Computed values

[DFT (PBEsol)] Nb migration along the hcp Ru (112̄1)[11̄00] symmetric tilt GB (remark: the same calculation in r2SCAN missed its lab check): relative energy of substitutional Nb, referenced to the most stable Nb state there = 0.00 eV, substitutional niobium–ruthenium vacancy pair energy relative to the most stable niobium state there = 1.79 eV